## Mo₃MnC (molybdenum manganese carbide) (P4/nmm, tetragonal)
r²SCAN results
mean atomic volume: 13.3 Å3/atom